According to HSE, interstitial H near the interface of nitrided SiO2 on the polar faces of 4H-SiC (4.9 Å into the 4H-SiC from interface 1, the Si face, (0001), of 4H-SiC against nitrided SiO2, bonded to 1 C + 1 Si at charge +1, bonded to 2 Si at charge -1) (remark: one site in one model; a metastable level; this method missed its lab check; includes rebonding) has a vertical (0 → +1) level relative to the valence band maximum of 4H-SiC of -0.22 eV, a reorganisation energy released in charge state +1 after vertical charge transition from 0 of 2.98 eV and a mass-weighted displacement ΔQ between charge states +1 and 0 of 4.2 amu^½ Å.